Relaxed structures from a DFT study of Al on In's site next to Hf on In's site in In2O3 (Ia-3); on the In site with 6 O at 2.18 Å and the In site with 6 O at 2.13 to 2.23 Å

They can include metastable forms, forms that only their symmetry keeps from distorting, and reference structures, such as a clean host or a free molecule. Many lattices were held, and may come from another functional. Learned potentials proposed many of the starting structures, and made any amorphous part.

A supercell with the defect (1 Al, 1 Hf, 62 In and 96 O atoms, charge +1), relaxed in r2SCAN:
160
Lattice="0 -10.157 -10.157 0 -10.157 10.157 -10.157 0 10.157" pbc="T T T"
In -2.145 -10.195 -7.67
O -0.957 -11.586 -6.46
O -1.42 -8.82 -6.1
In -2.538 -12.355 -5.092
In -5.078 -10.157 -5.077
O -1.429 -13.899 -4.111
O -3.653 -8.815 -4.115
O -4.112 -11.582 -3.74
O -1.341 -11.128 -3.674
O -0.968 -6.498 -3.743
In -0.001 -12.702 -2.883
In -2.198 -15.253 -2.541
In -2.881 -10.161 -2.544
In -2.199 -5.077 -2.543
In -5.091 -12.697 -2.199
In -0.019 -17.817 -2.15
O -3.737 -14.28 -1.429
O -6.463 -11.115 -1.429
O -1.338 -9.194 -1.427
O -0.962 -3.67 -1.351
O -0.968 -13.84 -1.346
O -4.108 -8.742 -1.343
O -1.424 -16.642 -0.963
O -3.672 -11.508 -0.971
O -1.425 -6.421 -0.971
In -5.082 -15.231 0.003
In -2.542 -13.044 -0.004
In -7.669 -12.303 -0.031
In -5.085 -10.16 -0.003
In -2.54 -7.961 -0.003
In -5.08 -5.078 0.003
In -0.001 -5.077 0.002
In -2.502 -2.855 -0.01
O -1.303 -1.269 0.811
O -3.642 -16.598 0.969
O -1.425 -11.502 0.972
O -6.495 -8.811 0.959
O -3.65 -6.411 0.972
O -0.825 -19.028 1.237
O -4.114 -13.811 1.339
O -6.09 -11.578 1.338
O -8.9 -10.975 1.289
O -0.964 -8.732 1.346
O -4.091 -3.625 1.323
O -1.344 -14.27 1.416
O -3.738 -9.192 1.422
O -6.426 -6.052 1.423
O -1.334 -4.073 1.422
In -0.001 -12.698 2.198
In -5.077 -7.613 2.194
In -2.88 -15.239 2.537
In -2.198 -10.152 2.538
In -7.309 -10.148 2.503
In -2.871 -5.068 2.533
In -10.148 -7.651 2.846
In -5.098 -12.696 2.869
In -5.073 -2.539 2.883
O -1.333 -16.216 3.64
O -3.72 -0.969 3.636
O -4.107 -16.659 3.738
O -6.42 -14.267 3.655
O -9.191 -13.795 3.718
O -3.742 -11.122 3.67
O -8.806 -9.196 3.663
O -6.041 -8.736 3.737
O -4.098 -6.517 3.746
O -1.338 -6.043 3.655
O -6.419 -4.105 3.654
O -0.97 -11.575 3.752
O -3.661 -13.892 4.102
O -6.516 -11.494 4.098
O -1.426 -8.816 4.117
O -8.734 -6.426 4.102
O -3.653 -3.746 4.106
In -2.531 -17.44 5.066
In -5.08 -15.239 5.077
In -7.626 -13.041 5.071
In -2.541 -12.365 5.057
In -10.156 -10.158 5.071
In -5.09 -10.165 5.068
In -7.614 -7.956 5.074
In -2.528 -7.277 5.083
In -10.155 -5.078 5.076
In -5.082 -5.085 5.072
In 0.001 -5.076 5.077
In -7.623 -2.876 5.088
O -8.732 -11.498 6.05
O -6.501 -16.576 6.05
O -1.416 -13.858 6.055
O -3.563 -8.889 6.144
O -6.503 -6.423 6.055
O -6.051 -13.809 6.411
O -9.176 -8.735 6.42
O -0.968 -6.519 6.44
O -6.046 -3.66 6.416
O -6.443 -19.347 6.519
O -3.735 -16.202 6.503
O -8.817 -14.273 6.504
O -4.069 -11.553 6.467
O -1.386 -11.063 6.535
O -6.385 -9.189 6.508
O -3.74 -6.083 6.5
O -8.821 -4.099 6.514
In -5.079 -17.778 7.279
In -5.083 -7.606 7.291
In -7.284 -15.252 7.621
In -7.955 -10.158 7.617
Hf -2.863 -10.167 7.648
In -7.279 -5.072 7.622
In -5.097 -12.718 7.952
In -10.155 -7.617 7.957
O -8.818 -16.245 8.737
O -3.732 -14.231 8.736
O -6.394 -11.125 8.734
O -8.814 -6.048 8.738
O -6.059 -16.671 8.825
O -9.181 -11.586 8.815
O -1.325 -9.404 8.808
O -4.041 -8.756 8.789
O -6.042 -6.507 8.826
O -9.347 -1.296 8.89
O -3.599 -11.441 9.119
O -6.51 -13.899 9.186
O -8.723 -8.818 9.19
O -6.518 -3.718 9.187
O -8.899 -19.05 9.335
In -7.651 -17.466 10.167
In -10.155 -15.243 10.157
In -7.619 -12.357 10.162
In -10.155 -10.157 10.158
In -5.085 -10.149 10.169
In -2.484 -8.003 10.211
In -7.621 -7.27 10.163
Al -10.152 -0.016 10.161
O -8.736 -13.895 11.126
O -6.487 -8.809 11.127
O -8.729 -3.701 11.114
O -9.2 -16.652 11.502
O -6.039 -11.576 11.494
O -9.189 -6.485 11.503
O -8.812 -11.123 11.587
O -3.704 -9.207 11.569
O -6.421 -6.043 11.582
In -10.127 -2.492 12.3
In -5.072 -7.613 12.358
In -7.959 -15.236 12.7
In -7.274 -10.156 12.704
In -7.962 -5.065 12.695
In -10.154 -7.611 13.041
O -8.813 -9.184 13.829
O -9.189 -13.805 13.899
O -6.043 -8.734 13.894
O -6.506 -11.497 14.272
O -8.732 -6.419 14.272
In -10.15 -10.154 15.236
In -7.616 -7.959 15.248
O -8.757 -11.497 16.244
O -9.205 -8.733 16.614
In -10.156 -12.675 17.466
In -8.018 -10.128 17.826
